Simulation summary

A H–vacancy defect pair (H<sub>i</sub>–Va<sub>O</sub>) in alpha-Al<sub>2</sub>O<sub>3</sub> (charge 0, spin 1/2, about C1 symmetry, nucleus: Al with 5 O at 1.87 to 2.02 Å, with the most spin) was studied in DFT-HSE06 (remark: this charge is never the stable one; the isotropic part lacks core polarization), where its principal ²⁷Al hyperfine coupling of smallest magnitude equals 791 MHz, its intermediate-magnitude principal value of the ²⁷Al hyperfine tensor equals 791 MHz and its principal ²⁷Al hyperfine coupling of largest magnitude equals 881 MHz.